Calculated properties

crystal, space group, method, net spin moment (with spin-orbit coupling) [μB per formula unit]
trigonal U₂ThK₃O₉, #156, r2SCAN+U, 0.94
Sc5Al2Te2, Cmce, r²SCAN, 1.97
tetragonal IrRuMn₂Ti₂Si₂, #115, r²SCAN, 0.93
rhombohedral Au₂Co₃Ta₂, #166, r²SCAN, 1.84
trigonal Np₂CaK₃O₉, #156, r2SCAN+U, 0.94
orthorhombic U₄As₃N₄, #38, r²SCAN, 4.97
orthorhombic WSr₃N₃, #63, r²SCAN, 0.62
hexagonal SnV, #191, r²SCAN, 0.39
tetragonal Al₃Ir₂Fe, #123, r²SCAN, 0.09
monoclinic Ir₂TiSr₆O₁₂, #12, r²SCAN, 1.20
cubic Cu₆TlO₈Cl, #225, r²SCAN, 1.97
rhombohedral HfMg₂BiO₆, #146, r²SCAN, 1.00
cubic PtNi₆Y₁₂, #204, r²SCAN, 3.66
monoclinic Bi₃O₁₄P₃, #5, r²SCAN, 2.00
Mn3Pd5Sn2, R-3m, r²SCAN, 8.54
hexagonal IrY₈S₃, #186, r2SCAN+rVV10, 0.97